When MoO2Cl2 adsorbed on a full inhibitor layer of aniline (bound by aniline + OH* → C6H6N* + H2O; 2.3 per nm²) on hydroxylated ZrO₂(1̄11) in the monoclinic phase, with 4.5 bridging OH/nm² (slab cell with a surface area of 1.33 nm²) is calculated with r²SCAN+rVV10 (remark: not checked against measurements), the molecular adsorption energy (negative if bound) is -2.20 eV.